Se10VW4 in R3m, No. 160 by r2SCAN+rVV10 => C11 191 GPa, C12 44.0 GPa, C13 13.3 GPa, C33 44.4 GPa, C44 13.5 GPa, C14 -3.5 GPa